Simulation summary

Calculations on actinium silver oxide (Ac4AgO7) [C2/m] with r2SCAN yield a volume-specific absorption cross-section σ_abs/V of a small sphere in H₂O (400–700 nm) of 3.2 μm²/μm³ and a volume-specific absorption cross-section σ_abs/V of a small sphere in H₂O (700–1350 nm) of 9.7 μm²/μm³.

Calculations on Sc2Ni8P [Amm2] with r2SCAN yield a Sc 3d orbital occupancy per atom of 1.9, a normalized first moment of the occupied Sc 3d projected density of states about E_F of -2.48 eV, a Ni 3d orbital occupancy per atom of 8.9, a normalized first moment of the occupied Ni 3d projected density of states about E_F of -2.14 eV, a P 3p orbital occupancy per atom of 3.9 and a normalized first moment of the occupied P 3p projected density of states about E_F of -5.32 eV.